DFT results

organosilicate glass (SiCOH) with CH3/Si = 1/3 (Si₃₀C₁₀O₅₅H₃₀ model), one Cl2 molecule; transition-state theory on rev-vdW-DF2 on r2SCAN+rVV10 geometries (remark: not checked against measurements; the glass is a bond-switching model; uncertain by an order of magnitude or more; a real film may be far more permeable; in some cells a lower path may be missing, or the top is approximate, as no saddle converged); log10 of the permeability in mol/(m s Pa) (dilute gas, 200 °C, median over 5 cells) -21.6; log10 of the permeability in mol/(m s Pa) (dilute gas, 400 °C, median over 5 cells) -19.7
amorphous SiOₓ with x = 1.5 (modelled as Si44O66), one H2O molecule, at one cell's bottleneck, in a ring of 8 Si and 6 O atoms, centred 2.11 Å from the nearest atom of the undisturbed glass, closest contact H to O 1.64 Å; transition-state theory on r2SCAN+rVV10 (remark: not checked against measurements; the glass is a bond-switching model; may hold only below about 10^2 Pa; uncertain by an order of magnitude or more; a real film may be far more permeable); log10 of the permeability in mol/(m s Pa) (that cell's, dilute gas, 25 °C) -25.1
hydrogenated amorphous carbon (a-C:H) with 36% H (modelled as C96H54), one NH3 molecule, at one cell's bottleneck, in a ring of 17 C atoms, centred 1.54 Å from the nearest atom of the undisturbed glass, closest contact H to H 1.67 Å; transition-state theory on r2SCAN+rVV10 (remark: not checked against measurements; the glass is a bond-switching model; for the intact gas, which may also react with the glass; uncertain by an order of magnitude or more; a real film may be far more permeable); log10 of the permeability in mol/(m s Pa) (that cell's, dilute gas, 200 °C) -36.0; log10 of the permeability in mol/(m s Pa) (that cell's, dilute gas, 400 °C) -29.9
a-SiCN:H with 39 at.% H (modeled as Si₃₆N₂₂C₂₈H₅₄), one N2 molecule; transition-state theory on PBE0-D3(BJ) on r2SCAN+rVV10 geometries (remark: not checked against measurements; the glass is a bond-switching model; uncertain by an order of magnitude or more; a real film may be far more permeable; in some cells the top is approximate, as no saddle converged, or a lower path may be missing); log10 of the permeability in mol/(m s Pa) (dilute gas, 25 °C, median over 5 cells) -23.5; log10 of the permeability in mol/(m s Pa) (dilute gas, 200 °C, median over 5 cells) -20.3; log10 of the permeability in mol/(m s Pa) (dilute gas, 400 °C, median over 5 cells) -18.6
organosilicate glass (SiCOH) with one methyl group to each Si (modelled as Si22C22O33H66), one HF molecule; transition-state theory on r2SCAN on r2SCAN+rVV10 geometries (remark: not checked against measurements; the glass is a bond-switching model; uncertain by an order of magnitude or more; a real film may be far more permeable; in some cells a lower path may be missing, or one of the path's saddles is unconfirmed, so the barrier may be too low, or the top is approximate, as no saddle converged); log10 of the permeability in mol/(m s Pa) (dilute gas, 200 °C, median over 5 cells) -14.6; log10 of the permeability in mol/(m s Pa) (dilute gas, 400 °C, median over 5 cells) -14.6
a-SiO₂ with a low mass density, one N2 molecule, single-cell bottleneck in a ring containing 9 silicon and 9 oxygen atoms, center-to-nearest-atom distance 2.59 Å in the pristine glass, closest approach 2.79 Å between N and O; transition-state theory on r2SCAN+rVV10 (remark: not checked against measurements; the glass is a bond-switching model; one of the path's saddles is unconfirmed, so the barrier may be too low; uncertain by an order of magnitude or more; a real film may be far more permeable); log10 of the permeability in mol/(m s Pa) (that cell's, dilute gas, 25 °C) -14.0; log10 of the permeability in mol/(m s Pa) (that cell's, dilute gas, 200 °C) -13.9; log10 of the permeability in mol/(m s Pa) (that cell's, dilute gas, 400 °C) -13.8; log10 of the permeability in mol/(m s Pa) (that cell's, dilute gas, 900 °C) -13.5
a-SiCN:H with 21 at.% H (modeled as Si₄₆N₃₂C₂₆H₂₈), one Xe atom, site: bottleneck of one cell, ring atoms: 11 Si, 5 C, 6 N, center to nearest atom of undisturbed glass: 1.83 Å, closest contact: Xe–H 2.49 Å; transition-state theory on r2SCAN+rVV10 (remark: not checked against measurements; the glass is a bond-switching model; uncertain by an order of magnitude or more; a real film may be far more permeable); log10 of the permeability in mol/(m s Pa) (that cell's, dilute gas, 25 °C) -42.1; log10 of the permeability in mol/(m s Pa) (that cell's, dilute gas, 200 °C) -31.8; log10 of the permeability in mol/(m s Pa) (that cell's, dilute gas, 400 °C) -26.6
P2O5-SiO2 glass with an atomic ratio Si:P of 8:1 (model composition Si₃₂P₄O₇₄), one H2 molecule; transition-state theory on PBE0-D3(BJ) on r2SCAN+rVV10 geometries (remark: not checked against measurements; the glass is a bond-switching model; uncertain by an order of magnitude or more; a real film may be far more permeable); log10 of the permeability in mol/(m s Pa) (dilute gas, 25 °C, median over 5 cells) -20.3; log10 of the permeability in mol/(m s Pa) (dilute gas, 200 °C, median over 5 cells) -17.7; log10 of the permeability in mol/(m s Pa) (dilute gas, 400 °C, median over 5 cells) -16.3; log10 of the permeability in mol/(m s Pa) (dilute gas, 900 °C, median over 5 cells) -14.8